Calculated properties

At the PET-OMat-S (machine-learned potential) level, Sb4Ga3AlN8 [P3m1, No. 156] shows a formation enthalpy of 0.0 eV per atom.
According to GGA-PBE, tantalum niobium oxide (TaNbO5) [I4mm, No. 107] has a formation enthalpy of -2.7 eV per atom.
At the r2SCAN+D3(BJ) level, In2NP [P3m1] (remark: doubtful: it includes the strain energy of another functional's geometry) shows a formation enthalpy of 0.0 eV per atom.
At the GGA-PBE level, DyFe12C6 [R-3m] shows a formation enthalpy of 0.0 eV per atom.
Experiment gives InS (Pnnm) a formation enthalpy of -138.1 kJ/mol (298.15 K). At the MS2 level, indium monosulfide (InS) [P6_3/mmc, No. 194] (remark: doubtful: it includes the strain energy of another functional's geometry) shows a formation enthalpy of -0.4 eV per atom.
At the GGA-PBEsol level, Na3YCl6 [Fm-3m] shows a formation enthalpy of -1.9 eV per atom.
At the LDA level, calcium bismuth niobium oxide (Ca2BiNbO6) [P4/mmm, No. 123] (remark: doubtful: it includes the strain energy of another functional's geometry) shows a formation enthalpy of -2.4 eV per atom.
At the r²SCAN level, silver lead arsenide (AgPbAs) [P4_2/mmc, No. 131] (remark: doubtful: it includes the strain energy of another functional's geometry) shows a formation enthalpy of 0.1 eV per atom.
According to GGA-PBEsol, Al3AsSb2 [Imm2] has a formation enthalpy of -0.2 eV per atom.
At the optB88-vdW level, InB7N8 [Cmm2, No. 35] (remark: doubtful: it includes the strain energy of another functional's geometry) shows a formation enthalpy of -1.0 eV per atom.
At the GGA-PBEsol level, PtGe3Se3Te [P4/mmm, No. 123] shows a formation enthalpy of -0.2 eV per atom.
According to LDA, Pb2Sn2S3Se [Pm] (remark: doubtful: it includes the strain energy of another functional's geometry) has a formation enthalpy of -0.5 eV per atom.